Computed values

Compound  Space group  Method  Remark  Result
orthorhombic Ti2Ru3Al  Cmmm  r2SCAN  -  electron-phonon interaction constant lambda 0.276; electronic MFP λe (T = 300 K) 11.62 nm
Ca3SeSiC2  Cmmm  SevenNet-l3i5 (machine-learned potential)  doubtful: the cell and its end members may not have kept one structure  formation energy referenced to the Cmmm phases of Ca3SeC3 and Ca3SeSi3 307.4 meV atom⁻¹
trigonal Mg3Mn2HgS6  P3m1  HSE06  not the ground state; without LO-TO splitting  highest optical phonon frequency at Γ 397 cm^-1
orthorhombic BaZn2BiP  F222  HSEsol  -  atomic volume 23.7 Å^3/atom
tetragonal Cs3CdH5  I4/mcm  PBEsol  -  ΔEf -0.22 eV/atom
Ti3Cu4Ge2  P-62m  r2SCAN  -  ΔEf -0.39 eV/atom
rhombohedral Ni2PtSe6  R-3  r2SCAN+rVV10  -  ΔEf -0.37 eV/atom
tetragonal Nb2Pd  I4/mcm  r2SCAN  -  ΔEf -0.08 eV/atom
cubic Cu6AsN  Fm-3m  SOGGA11  doubtful: the cell and its end members may not have kept one structure  formation energy referenced to the Pm-3m phases of Cu3N and Cu3As 19.25 meV atom⁻¹
BiSAt  P21/m  BEEF-vdW  -  ΔEf -0.53 eV/atom
trigonal Nb2SnS6  P-3m1  r2SCAN+rVV10  -  density of states within about 0.2 eV of the Fermi energy 0.474 states/eV per atom
rhombohedral Al5N2P3  R3m  PBEsol  -  atomic volume 16.1 Å^3/atom
orthorhombic Ti2TaGe3  Pmmm  HSE12s  -  calculated bandgap 0.00 eV
rhombohedral NaAsTe2  R3m  PBEsol+D3(BJ)  -  hole eff. mass (directional harmonic avg.) 0.480 m0
tetragonal RbMgBi  P4/nmm  PBEsol  -  frequency of the lowest Γ-point optical mode (negative values denote imaginary frequencies) 52.03 cm^-1
trigonal Ba3SrTaNbO9  P3m1  r2SCAN  -  atomic volume 15.6 Å^3/atom